crystal, system, method, remark, result
V_O near the SiO2/polar-face 4H-SiC interface (model 3), "interface 2 between 4H-SiC (C face, (000-1)) and amorphous SiO2, 2.3 Å into the SiO2, 2 Si nearest neighbours", HISS, one site in one model; a metastable level in HSE06; the same calculation in HSE06 missed its lab check, "ε(+2/+1) − E_VBM, 4H-SiC 0.26 eV"
interstitial C near the interface of Al2O3 on 4H-SiC(0001), "1.7 Å into the 4H-SiC from interface 2, the C face, (000-1), of 4H-SiC against Al2O3, bonded to 2 C at charge +2, bonded to 2 C + 1 Si at charge -2", HSE, one site in one model; a metastable level; includes a wider rearrangement of the stack; the defect moves or rebonds away from this site; not converged with the cell's size; this method missed its lab check, "ε(+2/+1) − E_VBM, 4H-SiC 1.37 eV; E_CBM − ε(+2/+1) in 4H-SiC 1.77 eV; E(+2/+1) − EV, with EV of amorphous Al2O3 3.85 eV; energy from the +2/+1 transition level up to the amorphous Al2O3 CBM 1.59 eV; ε(+1/0) − E_VBM, 4H-SiC 0.85 eV; E_CBM − ε(+1/0) in 4H-SiC 2.28 eV"